DFT results

According to DD-PBE0 on HSE06 geometries, Au on Si's site in zinc-blende SiGe [F-43m] (an ordered alloy, charge 0, spin 1/2, about Cs symmetry) (remark: not the lowest state that a search found; the ground state is unsure; sensitive to the k-mesh) has a total gold spin population of 0.15 electrons, a total germanium spin population of 0.55 electrons and a total silicon spin population of 0.30 electrons.